Computed values

| compound | symmetry | method | remark | result |
|---|---|---|---|---|
| Cd3SnS3Se | R3m, No. 160 | r²SCAN | - | elastic constant C44 34.45 GPa; Poisson's ratio (Hill average) 0.308; longitudinal speed of sound in a polycrystal 4.402 km/s; transverse speed of sound in a polycrystal 2.317 km/s; elastic Debye temperature 275.3 K |
| ordered Ca2Si0.5Ge0.5 | R-3m, No. 166 | PET-OMAD-S (machine-learned potential) | - | elastic constant C44 24.44 GPa; Poisson's ratio (Hill average) 0.267; longitudinal speed of sound in a polycrystal 5.222 km/s; transverse speed of sound in a polycrystal 2.942 km/s; elastic Debye temperature 314.3 K |
| TiRh2NiB | P4/mmm | MACE-MPA-0 (machine-learned potential) | - | elastic constant C44 36.79 GPa; Poisson's ratio (Hill average) 0.350; longitudinal speed of sound in a polycrystal 6.063 km/s; transverse speed of sound in a polycrystal 2.915 km/s; elastic Debye temperature 417.7 K |
| BaAg2Ga3 | P6/mmm | PBEsol | - | elastic constant C44 36.33 GPa; Drude plasma energy (mean over directions) 5.821 eV; Drude plasma energy (in the basal plane) 5.744 eV; Drude plasma energy (along c) 5.973 eV; resistivity times mean free path, ρλ (mean over directions) 13.01 10⁻¹⁶ Ω m²; resistivity times mean free path, ρλ (in the basal plane) 13.04 10⁻¹⁶ Ω m² |
| intermetallic SrPt3Cu2 | P6/mmm, No. 191 | HSE06 | - | elastic constant C44 55.48 GPa; Poisson's ratio (Hill average) 0.290; longitudinal speed of sound in a polycrystal 4.246 km/s; transverse speed of sound in a polycrystal 2.308 km/s; elastic Debye temperature 294.8 K |
| intermetallic MnMo4 | R-3m, No. 166 | PET-OMat-S (machine-learned potential) | not the ground state | elastic constant C44 102.9 GPa; Poisson's ratio (Hill average) 0.308; longitudinal speed of sound in a polycrystal 5.967 km/s; transverse speed of sound in a polycrystal 3.145 km/s; elastic Debye temperature 425.8 K |
| Zr3NbSi2C2 | P3m1, No. 156 | PET-OMat-S (machine-learned potential) | - | elastic constant C44 111.5 GPa; Poisson's ratio (Hill average) 0.260; longitudinal speed of sound in a polycrystal 6.800 km/s; transverse speed of sound in a polycrystal 3.873 km/s; elastic Debye temperature 512.1 K |
| CaMgPd6 | P4/mmm | PET-MAD-S 1.6 (machine-learned potential) | - | elastic constant C44 50.35 GPa; Poisson's ratio (Hill average) 0.374; longitudinal speed of sound in a polycrystal 4.071 km/s; transverse speed of sound in a polycrystal 1.825 km/s; elastic Debye temperature 242.6 K |
| AuGaTe2 | I-42d | PET-OMat-S+D3(BJ) (machine-learned potential) | - | elastic constant C44 26.02 GPa; Poisson's ratio (Hill average) 0.337; longitudinal speed of sound in a polycrystal 3.286 km/s; transverse speed of sound in a polycrystal 1.630 km/s; elastic Debye temperature 175.5 K |
| silver sodium tin iodide AgNaSn2I6 | R3, No. 146 | SevenNet-0 (machine-learned potential) | - | elastic constant C44 4.72 GPa; Poisson's ratio (Hill average) 0.328; longitudinal speed of sound in a polycrystal 1.879 km/s; transverse speed of sound in a polycrystal 0.951 km/s; elastic Debye temperature 92.39 K |
| ordered InAs0.4Sb0.6 | R3m, No. 160 | PET-OMAD-S (machine-learned potential) | - | elastic constant C44 19.19 GPa; Poisson's ratio (Hill average) 0.301; Vickers hardness (empirical estimate) 3.180 GPa; longitudinal speed of sound in a polycrystal 3.618 km/s; transverse speed of sound in a polycrystal 1.931 km/s; elastic Debye temperature 202.2 K |
| intermetallic Rh2Cu3Al3 | P-62m, No. 189 | SevenNet-l3i5 (machine-learned potential) | - | elastic constant C44 51.51 GPa; Poisson's ratio (Hill average) 0.373; longitudinal speed of sound in a polycrystal 5.112 km/s; transverse speed of sound in a polycrystal 2.298 km/s; elastic Debye temperature 319.6 K |
| In3Al2N3As2 | R3m, No. 160 | PET-OMat-S (machine-learned potential) | - | elastic constant C44 25.23 GPa; Poisson's ratio (Hill average) 0.355; Vickers hardness (empirical estimate) 4.018 GPa; longitudinal speed of sound in a polycrystal 4.718 km/s; transverse speed of sound in a polycrystal 2.240 km/s; elastic Debye temperature 283.7 K |
| intermetallic Hf2CrPd | Fm-3m, No. 225 | HSE06 | - | elastic constant C44 51.59 GPa; Poisson's ratio (Hill average) 0.314; longitudinal speed of sound in a polycrystal 4.437 km/s; transverse speed of sound in a polycrystal 2.311 km/s; elastic Debye temperature 298.4 K |
| niobium zinc silicide NbZn2Si | P4/mmm, No. 123 | SevenNet-l3i5 (machine-learned potential) | doubtful: it relaxed to a cell whose proportions differ from the given one's by over 8% | elastic constant C44 41.71 GPa; Poisson's ratio (Hill average) 0.353; longitudinal speed of sound in a polycrystal 5.502 km/s; transverse speed of sound in a polycrystal 2.620 km/s; elastic Debye temperature 353.8 K |
| SrCaSb | I4/mmm | PBEsol | - | elastic constant C44 22.08 GPa; Poisson's ratio (Hill average) 0.204; longitudinal speed of sound in a polycrystal 4.072 km/s; transverse speed of sound in a polycrystal 2.482 km/s; elastic Debye temperature 253.3 K |